Computed values

With r2SCAN meta-GGA, we obtain for Ag$_\text{Ni}$ (site 2 of 6) in trigonal Fe$_{3}$Co$_{2}$PtNi$_{6}$ (space group P3m1, No. 156) (doped with 5.56% silver) a lattice parameter along the a axis of 2.554 Å, a unit-cell edge length c of 24.80 Å, an average distance from the dopant site to its 12 nearest neighbors of 2.579 Å and a volume change per atom of 1.572 %. Calculations on hexagonal ScRh$_{6}$P$_{4}$ (space group P$\bar{6}$, No. 174) with r2SCAN meta-GGA yield a lattice parameter along the a axis of 6.950 Å and a unit-cell edge length c of 3.680 Å.